DFT results

According to r2SCAN, Hf1 O8 Zr3 (P1, #1) has a ΔEf of -3.74 eV/atom.